r2SCAN on r2SCAN+rVV10 geometries run on aminated monoclinic HfO2(001) (bridging NH2: 3.8 nm⁻², bridging OH: 3.8 nm⁻²), surface Hf atom (bonded to 5 O and N, and to O of the adsorbate; 1.2 Å below the adsorbate-free surface's top heavy atom) beside reacted acetic acid (split into C2H3O2 (on Hf) and H (on N)), adsorbed at an areal density of 0.95/nm² (remark: the surface is metastable, as it has a lower form; other products may be lower) finished: Bader charge of Hf (ground state) = 2.63 e, Bader charge of Hf (with the core hole, counting its charge) = 2.77 e
r2SCAN on r2SCAN+rVV10 geometries run on hydroxylated α-cristobalite SiO2(101) (single silanols, 4.9 OH/nm²), Hf atom (in C6H19BHfN3O2; bonded to 3 N and O, and to O of the surface) of the adsorbed product of the step B-O-H* + Hf(NMe2)4 → B-O-Hf(NMe2)3* + HNMe2 (earlier: BCl3 binds at O-H and loses Cl as HCl, then H2O replaces the grafted group's Cl with OH, releasing HCl (twice)), adsorbed at an areal density of 0.61/nm² (remark: the product may have lower forms) finished: Bader charge of Hf (ground state) = 2.41 e, Bader charge of Hf (with the core hole, counting its charge) = 2.43 e, adsorbate's gain of Bader electrons with the core hole (which overstates the charge transfer) = 0.10
r²SCAN run on Pt [Fm-3m], Hf on Pt's site at the intrinsic stacking fault on (111) finished: Bader charge of Hf (on the site nearest the fault plane) = 2.00 e, distance from Hf to its nearest atom (on the site nearest the fault plane) = 2.781 Å, Bader charge of Hf (far from the fault) = 2.00 e, distance from Hf to its nearest atom (far from the fault) = 2.775 Å, relaxation volume (far from the fault) = 3.5 Å³
r2SCAN on r2SCAN+rVV10 geometries run on adsorbate-free Si(100) with buckled Si-Si dimers in a p(2×2) arrangement, Hf atom (bonded to 4 Cl, and to 2 Si of the surface) of intact adsorbed HfCl4, adsorbed at an areal density of 0.85/nm² (remark: at best metastable, as a reacted form is lower) finished: Bader charge of Hf (ground state) = 2.22 e
r2SCAN+rVV10 run on one hafnium atom on an unsupported 1H-MoS2 monolayer with two neighbouring sulfur vacancies on the upper side, adsorption site on approach from below finished: Bader charge of Hf = 1.64 e, Hirshfeld moment of Hf = 0.02 μB, net spin moment = 0 μB, shortest Hf-S distance = 2.30 Å, shortest Hf-Mo distance = 2.61 Å
r2SCAN on r2SCAN+rVV10 geometries run on bare W(110), Hf atom (in C6H18HfN3; bonded to 3 N, and to 2 W of the surface) of the adsorbed product of the step Hf(NMe2)4 → Hf(NMe2)3* + NMe2*, coverage 0.88 per nm² (remark: the product may have lower forms) finished: Bader charge of Hf (ground state) = 1.89 e, Bader charge of Hf (with the core hole, counting its charge) = 1.48 e, adsorbate's gain of Bader electrons with the core hole (which overstates the charge transfer) = 1.24
r2SCAN on r2SCAN+rVV10 geometries run on clean Rh(111), Hf atom (in Cl3Hf; bonded to 3 Cl, and to 3 Rh of the surface) of the adsorbed product of the step HfCl4 → HfCl3* + Cl*, adsorbed at an areal density of 1.01/nm² (remark: the product may have lower forms) finished: Bader charge of Hf (ground state) = 2.05 e, Bader charge of Hf (with the core hole, counting its charge) = 1.81 e, adsorbate's gain of Bader electrons with the core hole (which overstates the charge transfer) = 1.07
r2SCAN on r2SCAN+rVV10 geometries run on β-Si3N4(0001) surface with 6.0 NH2 and 6.0 NH groups per nm², Hf atom (bonded to 4 I, and to N of the surface) of intact adsorbed HfI4, adsorbed at an areal density of 0.67/nm² finished: Bader charge of Hf (ground state) = 2.10 e